the reaction SiHCl3* → SiCl3* + H* on Si-terminated NiSi2(111) precovered with 8.7 Cl per nm² (1.15 nm² cell) was studied in optB88-vdW//rev-vdW-DF2 (remark: the same calculation in rev-vdW-DF2 missed its lab check on clean surfaces' barriers; the surface itself rearranges; the barrier may be too high, as the path starts above the reactants' lowest state; the layer rearranges into a higher form than its reference, and a lower one may exist), where its E_a from the adsorbed reactant equals 2.70 eV. *MoBr3 → *MoBr2 + *Br on Mo5Si3(110) (Si-terminated) was studied in r²SCAN+rVV10//rev-vdW-DF2 (remark: the same calculation in rev-vdW-DF2 missed its lab check), where its E_a from the adsorbed reactant equals 0.45 eV. the reaction Co(Me-amd)2* → Co(CH3NC(CH2)NCH3)(Me-amd)* + H* on Si-terminated CoSi2(111) precovered with 2.7 N(CH3)2 per nm² (1.49 nm² cell, Me-amd: N,N'-dimethylacetamidinate) was studied in rev-vdW-DF2 (remark: this method missed its lab check on clean surfaces' barriers; an adsorbed state may be short-lived), where its E_a from the adsorbed reactant equals 0.74 eV. the surface reaction Pt(CH3)(CO)_ads → Pt(CO)_ads + CH3_ads over Pt(111) was studied in r²SCAN+rVV10//rev-vdW-DF2 (remark: the same calculation in rev-vdW-DF2 missed its lab check), where its E_a from the adsorbed reactant equals 0.42 eV. Within r²SCAN+rVV10//rev-vdW-DF2, the surface reaction CCHCHCHCO_ads → CHCHCHC_ads + CO_ads over Ir(100) (remark: the same calculation in rev-vdW-DF2 missed its lab check) is found to have an E_a from the adsorbed reactant of 0.16 eV. Within optB88-vdW//rev-vdW-DF2, the breakup of surface-bound SiI2N(CH3)2 into an adsorbed SiIN(CH3)2 fragment and one iodine adatom on the scandium/silicon-terminated (010) face of ScSi (c the shortest axis, b the longest) (remark: the same calculation in rev-vdW-DF2 missed its lab check; the saddle is mainly another motion than the bond's breaking; a reactant or product has no intact minimum) is found to have an E_a from the adsorbed reactant of 0.06 eV. N2H4* → NH2NH* + H*, Ru(10-15), 2.4 Me-amd nm⁻² precoverage (1.69 nm² cell, Me-amd: N,N'-dimethylacetamidinate) was studied in r²SCAN+rVV10//rev-vdW-DF2 (remark: the same calculation in rev-vdW-DF2 missed its lab check on clean surfaces' barriers; the barrier may be too high, as the path starts above the reactants' lowest state), where its E_a from the adsorbed reactant equals 0.86 eV and its reverse barrier referenced to the products adsorbed separately equals 1.34 eV. Hf(NH3)F4* dissociation into HfF4* and NH3* on the Hf/N-terminated HfN(100) surface was studied in rev-vdW-DF2 (remark: this method missed its lab check), where its E_a from the adsorbed reactant equals 1.07 eV.